DFT results

| crystal | symmetry | system | theory | remark | quadrupolar coupling constant χ of oxygen-17 [MHz] | asymmetry of the EFG tensor |
|---|---|---|---|---|---|---|
| HfSiO4 | I41/amd | Al on Si's site next to Ti on Hf's site, charge 0, spin 1/2, about Cs symmetry, nucleus: O with 1 Si at 1.63 Å and 2 Hf at 2.11 to 2.29 Å, 2.85 Å from the atom with the most spin, mean of 2 alike | HSE06 hybrid DFT | the sign means little, as η is near 1 | 2.92 | 0.92 |